HSE gives the N_Ge–Si_Ge center in Ge (germanium) (most stable geometry for each charge state) a (+1/0) charge transition level above the VBM at -1.5% hydrostatic volume change of 0.083 eV. TASK on r2SCAN geometries gives beryllium-doped InAlP2 (P-4m2) containing 3.4×10²⁰ cm⁻³ of substitutional Be_In (3.12% of that sublattice) (ordered alloy supercell, periodic charge-neutral doping, pristine r2SCAN lattice constants, SOC not included) (remark: the same calculation in HSE06 missed its lab check) an optical effective mass of the undoped host with the same number of holes in a jellium background of 0.581 m₀ and an unscreened plasma energy of the undoped host at the same hole concentration with a jellium background of 0.898 eV.